At the a photodiode's simulation (drift-diffusion, with HSE06's gap and carriers and r²SCAN's spectrum) level, Ba4Hf3O10 (I4/mmm) (wavelength: 355, thickness: 2000, diameter: 50, bias: 3, gap: HSE06, bands: hse06) shows a quantum efficiency under 355 nm illumination of 0.00 % and a bandwidth-efficiency product of 0.00 GHz.
According to a photodiode's simulation (drift-diffusion, with HSE06's gap and AMSET on r²SCAN's bands), Mg5CdS6 (P31m) (wavelength: 355, thickness: 2000, diameter: 80, bias: 5, gap: HSE06, bands: semilocal) has a quantum efficiency under 355 nm illumination of 0.00 % and a bandwidth-efficiency product of 0.00 GHz.
According to a photodiode's simulation (drift-diffusion, with HSE06's gap and AMSET on r²SCAN's bands), yttrium molybdenum nitride (YMoN3) (C2/c) has a quantum efficiency under 355 nm illumination of 100 %.